First-principles data

Task: estimate the RPBE result for the Si→Al substitution at the coincident-site-lattice interface of C54 TiSi2(001) and TaN(0001) (WC type, Ta-terminated) (one solute atom per 1.38 nm², matched at 7:19 surface cells, rotated by 4.2°, TaN strained by -1.2% and -1.8%, with a the shortest axis and c the longest) (remark: not checked against measurements; an idealized interface, with no sites tried inside the TaN).
Answer: segregation energy from a substitutional site in bulk TiSi2 (negative if bound) (most stable site) -0.25 eV

Task: estimate the r²SCAN result for As-for-Si substitutional defect at the coincidence heterointerface between C54 TiSi2(001) and N-terminated wurtzite AlN(000-1) (substituting on the most compressed Si site, one solute atom per 0.79 nm², matched at 4:9 surface cells, rotated by 0.1°, AlN strained by 2.5% and 1.9%, with a the shortest axis and c the longest) (remark: not checked against measurements; an idealized interface, with no sites tried inside the AlN).
Answer: segregation energy from a substitutional site in bulk TiSi2 (negative if bound) -0.07 eV

Task: estimate the r²SCAN result for substitutional Ni on a Si site at the C54 TiSi2(001)/Si-terminated 3C-SiC(111) coincidence interface (one solute atom per 0.59 nm², matched at 3:7 surface cells, rotated by 10.7°, SiC strained by 1.6% and 1%, with a the shortest axis and c the longest) (remark: not checked against measurements; an idealized interface, with no sites tried inside the SiC).
Answer: segregation energy from a substitutional site in bulk TiSi2 (negative if bound) (most stable site) -2.40 eV